Y2IrGa3 (Cm) by PBEsol -> ρ 8.348 g/cm3, mean distance to the closest neighbouring atom 2.679 Å, unit cell dimension a 10.28 Å, b lattice parameter 4.265 Å, cell length c 6.997 Å, β angle of the conventional unit cell 131.3 °
ordered Sn1.5Ge1.5Pb (R3m) by r2SCAN -> ρ 6.402 g/cm3, mean distance to the closest neighbouring atom 2.656 Å, unit cell dimension a 4.489 Å, cell length c 44.08 Å, average distance from the Pb site to its 4 nearest neighbors 2.796 Å
InHOS (P21/m) by r2SCAN -> ρ 4.324 g/cm3, mean distance to the closest neighbouring atom 1.603 Å, unit cell dimension a 6.015 Å, b lattice parameter 3.671 Å, cell length c 6.086 Å, β angle of the conventional unit cell 110.5 °
ordered Mg0.25Hg0.25Zn0.5S (I-42m) by r2SCAN -> ρ 4.611 g/cm3, mean distance to the closest neighbouring atom 2.386 Å, unit cell dimension a 5.544 Å, cell length c 11.34 Å, average distance from the S site to its 4 nearest neighbors 2.422 Å
Ga7As6N (I-4m2) by r2SCAN -> ρ 5.434 g/cm3, mean distance to the closest neighbouring atom 2.366 Å, unit cell dimension a 3.904 Å, cell length c 38.16 Å, average distance from the N site to its 4 nearest neighbors 2.147 Å
ordered NaAlS0.5Te0.5Se (C2) by r2SCAN -> ρ 3.225 g/cm3, mean distance to the closest neighbouring atom 2.466 Å, unit cell dimension a 11.38 Å, b lattice parameter 6.623 Å, cell length c 6.723 Å, β angle of the conventional unit cell 122.0 °
Mg6CuZn (I4/mmm) by r2SCAN -> ρ 2.947 g/cm3, mean distance to the closest neighbouring atom 2.859 Å, unit cell dimension a 4.505 Å, cell length c 15.26 Å, average distance from the Cu site to its 8 nearest neighbors 2.761 Å
Nb5Ti (C2/m) by r2SCAN -> ρ 7.942 g/cm3, mean distance to the closest neighbouring atom 2.789 Å, unit cell dimension a 10.19 Å, b lattice parameter 3.310 Å, cell length c 6.613 Å, β angle of the conventional unit cell 106.0 °
ScAt3 (Cmcm) by r²SCAN+D3(BJ) -> ρ 6.899 g/cm3, mean distance to the closest neighbouring atom 3.011 Å, unit cell dimension a 3.907 Å, b lattice parameter 14.06 Å, cell length c 11.83 Å, average distance from the Sc site to its 8 nearest neighbors 3.235 Å
Cd2SiO4 (I-42d) by r2SCAN -> ρ 5.438 g/cm3, mean distance to the closest neighbouring atom 1.804 Å, unit cell dimension a 7.560 Å, cell length c 6.773 Å, average distance from the Cd site to its 4 nearest neighbors 2.216 Å
BeCd2STe2 (P63mc) by r2SCAN -> ρ 5.230 g/cm3, mean distance to the closest neighbouring atom 2.477 Å, unit cell dimension a 4.247 Å, cell length c 21.19 Å, average distance from the Cd site to its 4 nearest neighbors 2.707 Å
CdGaSbTe (R3m) by r2SCAN -> ρ 5.623 g/cm3, mean distance to the closest neighbouring atom 2.708 Å, unit cell dimension a 4.445 Å, cell length c 22.34 Å, average distance from the Cd site to its 4 nearest neighbors 2.812 Å
ScAl4Sb2P3 (P1) by PBEsol -> ρ 3.336 g/cm3, mean distance to the closest neighbouring atom 2.447 Å, unit cell dimension a 5.879 Å, b lattice parameter 6.964 Å, cell length c 7.073 Å, average bond length from P to its 4 closest atoms 2.413 Å
LaInS2 (Pmma) by r2SCAN -> ρ 5.173 g/cm3, mean distance to the closest neighbouring atom 2.890 Å, unit cell dimension a 6.113 Å, b lattice parameter 5.566 Å, cell length c 5.998 Å, average distance from the In site to its 2 nearest neighbors 2.866 Å
InGaAl4P2Sb4 (Cm) by HSE06 -> ρ 4.330 g/cm3, mean distance to the closest neighbouring atom 2.487 Å, unit cell dimension a 7.342 Å, b lattice parameter 12.68 Å, cell length c 7.342 Å, β angle of the conventional unit cell 109.2 °
Sc3W2Se (Immm) by r2SCAN -> ρ 8.128 g/cm3, mean distance to the closest neighbouring atom 2.630 Å, unit cell dimension a 3.011 Å, b lattice parameter 5.039 Å, cell length c 15.66 Å, average distance from the W site to its 6 nearest neighbors 2.888 Å